## intermetallic Ta<sub>2</sub>Ti<sub>3</sub>Nb<sub>4</sub> (Fmmm, no. 69)
LDA (VWN) results
remark: doubtful: it includes the strain energy of another functional's geometry
energy of mixing from Ta5Nb4 and Ti5Nb4 in the Fmmm structure: 23.70 meV/atom